First-principles data

Formula & System & Theory & Remark & Result \\
\hline
N2H4 adsorbate on F-modified α-cristobalite SiO2(101) (F: 4.9 nm⁻²) & non-dissociative adsorption, θ = 0.61 nm⁻² & rev-vdW-DF2//r²SCAN+rVV10 & not checked against measurements & adsorption energy (negative if bound) -0.49 eV \\
InGaZnO4 in the amorphous phase & Ga atom (bonded to 5 O; 3.28 Å from the defect) at an O vacancy with one H 3.5 Å away (charge -1; as H on metal; the missing O was bonded to 3 In and 1 Zn; the metals nearest to the vacant site are Zn at 1.5 Å, Zn at 1.7 Å, Zn at 1.8 Å, Zn at 2.4 Å and Zn at 3.2 Å) & HSE06 on r²SCAN geometries & such values missed their lab check; a learned potential made the glass; metals trap two of the electrons, and in HSE06 such forms are almost never as stable as charge +1; includes a lasting rearrangement of the glass & gallium-71 quadrupolar coupling C_Q -19.9 MHz \\
the aqueous cleavage of the Si-C bond of SiF3-CH2NH2 (a cluster model of a low-k film, as made or after a plasma) by HF2⁻ & 3 further explicit waters, etchant at 1 mol/L, associative path & LC-ωPBE-D3(BJ)/SMD//B3LYP-D4 & this method missed its lab check & Gibbs free energy of activation ΔG‡ at 25 °C for the greatest climb from the reactants or any previously reached minimum 130.1 kJ/mol; log10 k (Eyring, per bond, k in s⁻¹, 25 °C, 1 M etchant) -10.0 \\
In-Ga-O in the amorphous phase (In:Ga at. ratio 2:1) & O atom (bonded to 2 In and 1 Ga; 3.52 Å from the defect) at interstitial H (charge -1; as H on metal; nearest metals Ga at 1.8 Å, In at 1.9 Å, Ga at 2.5 Å, Ga at 2.9 Å and Ga at 3.1 Å) & r2SCAN meta-GGA & not checked against measurements; a learned potential made the glass; usually not the lowest form at this charge; without the cell's charged background, about 0.2 eV higher per unit of positive charge; with the core hole its sign may differ & initial-state O 1s core-level binding energy shift relative to the O average in the defect-free film -0.51 eV; O 1s binding energy shift without final-state effects, relative to the same atom in the absence of the defect -0.31 eV \\
2H-aluminium nitride & Co incorporated on the Al sublattice, charge +1, spin 5/2, about C3v symmetry, nucleus: N with 1 Co at 1.90 Å and 3 Al at 1.92 Å, 1.9 Å from the atom with the most spin, mean of 4 alike & DD-PBE0 on HSE06 geometries & - & isotropic hyperfine parameter A_iso of ¹⁴N 5.89 MHz; dipolar hyperfine coupling T of ¹⁴N (A∥ = A_iso + 2T) 1.93 MHz; C_Q(¹⁴N) 1.21 MHz; site spin magnetisation (Voronoi-cell integration) 0.374 electrons \\
In-Zn-O in the amorphous phase (In:Zn at. ratio 1:5) & O atom (bonded to 1 In and 3 Zn; 3.91 Å from the defect) at an O vacancy (charge 0; the missing O was bonded to 2 In and 2 Zn; nearest metals In at 1.7 Å, Zn at 1.9 Å, Zn at 2.1 Å, In at 2.9 Å and Zn at 3.2 Å) & r2SCAN meta-GGA & such values missed their lab check; a learned potential made the glass; it may ionize in a larger cell & C_Q (e²qQ/h) of ¹⁷O 1.43 MHz; quadrupolar asymmetry parameter η_Q 0.53 \\
clean copper (100) surface & ordered monolayer of the alcohol C12H26O (R-OH → RO* + ½ H2, R = dodecyl), surface density 3.94 molecules per nm², 1 in each cell & BEEF-vdW on rev-vdW-DF2 geometries & this kind of calculation missed its lab check; such changes were mostly too negative & WF shift vs. uncoated substrate -0.50 eV \\
gaseous Pt(CH3CH2O)F5 & - & ωB97M-V//ωB97X-D3(BJ) & the singlet is spin-contaminated, so the true gap may be twice this; strong spin-orbit coupling is left out & ΔE(triplet → singlet) 2.5 kJ/mol \\